Simulation summary

HSE06 ΔSCF on r2SCAN geometries gives an In atom (with a share of the trapped electrons; neighbours O at 2.15, 2.21 and 2.26 Å; nearest metal Zn at 3.05 Å; 1.56 Å from the defect) at an O vacancy (charge 0; the missing O was bonded to 2 In and 1 Zn; nearest metals In at 1.6 Å, In at 1.9 Å, Zn at 3.4 Å, Zn at 3.4 Å and Zn at 3.5 Å) in InGaZnO4 (amorphous, low density, 5.53 g/cm³) (remark: not checked against measurements; a learned potential made the glass) a core-level In 3d binding-energy shift (relative to its element's mean in the defect-free film) of -0.23 eV.